Calculated properties

Pd₂CoF₆ [P4₂/mnm] by r²SCAN+U => shear modulus of elasticity 22 GPa, elastic modulus 60 GPa
Mn3Cu [P4/nmm] by r2SCAN meta-GGA => shear modulus of elasticity 56 GPa, elastic modulus 141 GPa